Simulation summary

[DFT-PBEsol] Ni9ZnSi2 in P4/mmm, neutral Zn vacancy (VZn), supercell of 48 atoms: density of states within about 0.4 eV of the Fermi energy = 0.989 states/eV per atom, spin polarisation near the Fermi level = -21.97 %, net μ_spin per cell = 7.605 μ_B, maximum local spin moment = 0.421 μ_B
[r2SCAN+SOC] ZnW8N9 in R3m, dopants far apart (remark: doubtful: the average over energy may be far from the value at the Fermi level itself, and can even change the other way): density of states within about 0.4 eV of the Fermi energy = 0.409 states/eV per atom